Formula  Symmetry  System  Theory  Remark  Result  experimental value
indium gallium aluminum antimonide In$_{2}$GaAlSb$_{4}$  Amm2, orthorhombic  -  r²SCAN  -  volume 32 Å3/atom  -
K2BaSnI6  R3  +0.8% uniaxial strain along [11-20]  PBEsol  -  volume 47 Å3/atom  -
cesium gold telluride CsAu$_{3}$Te$_{2}$  P-3m1, trigonal  -  PBEsol  -  volume 33 Å3/atom  -
Al$_{4}$GaPAs$_{4}$  R3m, rhombohedral  -  r²SCAN  -  K$_{0}$ 78 GPa  -
lithium caesium sulphate (CsLiSO$_{4}$)  F-43m, cubic  -  PBEsol  -  electron effective mass 0.57 m₀  -
CaZnAl6  P4/mmm  -  vdW-DF-cx  -  E$_{f}$ -0.1 eV per atom  -
W3Ta8Mo  Immm  -  SG4  -  calculated energy band gap 0.0 eV  -
lutetium chromium oxide Lu$_{2}$CrO$_{6}$  I-42m, tetragonal  +1.5% shear strain between [110] and [001]  DSH  -  calculated energy band gap 4.8 eV  -
Rh$_{2}$NiCu$_{4}$ intermetallic  I4/mmm, tetragonal  on the lattice of Rh2NiZn4  r²SCAN+rVV10  -  mean density of states in a window of roughly ±0.2 eV centred on E$_{F}$ 0.921 states/eV per atom; spin polarisation in the vicinity of the Fermi level -42.29 %; maximum site-projected spin moment 0.802 Bohr magnetons  -
scandium platinum silicide ScPt$_{2}$Si$_{2}$  I4/mmm, tetragonal  on the lattice of ScNi2Si2  HISS  -  mean density of states in a window of roughly ±0.2 eV centred on E$_{F}$ 0.304 states/eV per atom  -
CaRhZn intermetallic  Imma, orthorhombic  -  r²SCAN+SOC  -  E$_{f}$ -0.5 eV per atom  -
germanium(IV) oxide (GeO$_{2}$)  Fddd, orthorhombic  -  HSE06+BSE  -  index of refraction at 589 nm (excitons included) 1.963  GeO2 (amorphous): refractive index = 1.616 (at 589 nm)
lithium barium zirconium sulfide Li$_{2}$Ba$_{2}$ZrS$_{5}$  C2/m, monoclinic  +1% biaxial strain in the (001) plane  r²SCAN+D3(BJ)  -  lowest optical phonon frequency at Γ (imaginary shown as negative) 29.22 cm^-1; direction-averaged optical dielectric constant 5.434; long-wavelength index of refraction (isotropic average) 2.331  -
CaVZnF6  P312  on the lattice of SrVZnF6  r²SCAN  -  total magnetic moment per atom 0.3 μ_B/atom  -
cesium barium antimonide CsBaSb  P4/nmm, tetragonal  -  PBEsol  without LO-TO splitting  highest Γ-point phonon frequency 109 cm^-1  -
lanthanum gallium nickel oxide La$_{2}$GaNiO$_{6}$  R-3, rhombohedral  -  r²SCAN  -  volume 12 Å3/atom  -
Ti2WC2Si  P-6m2  -  PET-MAD-S 1.6 (machine-learned potential)  -  K$_{0}$ 201 GPa  -
zirconium silicide ZrSi$_{7}$  Fm-3m, cubic  on the lattice of ZrAl7  HSE06  -  calculated energy band gap 0.0 eV  -
titanium tantalum sulfide TiTaS  P4/nmm, tetragonal  -  r²SCAN+D3(BJ)-ATM  -  mean density of states in a window of roughly ±0.4 eV centred on E$_{F}$ 0.504 states/eV per atom  -
CsCl-type CoSi  Pm-3m  -  HSEsol  -  total magnetic moment per atom 0.5 μ_B/atom  -
MnSTe  F-43m, cubic  -  PET-OMat-S (machine-learned potential)  -  E$_{f}$ -0.5 eV per atom  -
W$_{2}$RuPt intermetallic  P4/mmm, tetragonal  -  PET-MAD-S 1.6 (machine-learned potential)  -  lowest optical phonon frequency at Γ (imaginary shown as negative) 97.40 cm^-1  -
CuAu-ordered GaAlAs$_{2}$  -  at 2 GPa  PBEsol  -  lattice parameter a 3.979 Å; c lattice constant 5.613 Å; mass density 4.607 g/cm3; ⟨d$_{NN}$⟩ 2.435 Å; shortest center-to-vertex distance in the As coordination polyhedron 2.435 Å; distance from As to its farthest first-shell neighbor 2.435 Å  -
Nb4InSiC2  P-6m2, no. 187  -  BEEF-vdW  -  mean density of states in a window of roughly ±0.2 eV centred on E$_{F}$ 0.459 states/eV per atom  -